Calculated properties

We ran r²SCAN+rVV10 on a surface S atom (bonded to H and Zn, and to Zn of the adsorbate; 0.1 Å below the adsorbate-free surface's top heavy atom; one of 2 alike) beside the adsorbed product of the step S-H* + ZnEt2 → S-ZnEt* + C2H6 on zb-ZnS(110) with one H₂S per outermost Zn, 1/3 dissociated into SH + H (0.82 nm⁻² coverage) (remark: the surface is metastable, as it has a lower form; the product may have lower forms) and found that its S-H bond distance is 1.34 Å, its S-Zn bond distance is 2.30 Å and its surface–adsorbate S–Zn bond length is 2.41 Å.